First-principles data

- tetragonal AlGaP2 (#115): PET-MAD-S 1.6+D3(BJ) (machine-learned potential) mixing enthalpy with respect to F-43m GaP and F-43m AlP 1.485 meV per atom